Q: What does PBEsol give for the (100) MoWSi₄ surface (C2/m, monoclinic) (11.8 Å film) (remark: doubtful: it includes the strain energy of another functional's geometry)?
A: The specific surface energy is 2.69 J/m^2.